DFT results

HSE06 hybrid DFT predicts that an Al dopant on a Hg site (site 2 of 2) in CuHgSeBr (space group #51) (1 of 8 replaced) (remark: doubtful: it includes the strain energy of another functional's geometry) has an energy of substitution of -0.14 eV.

DFT (PBEsol) predicts that Y substituting for La in LaNi2Al3 (space group P6/mmm) (1 in 9) has an energy of substitution of -0.28 eV.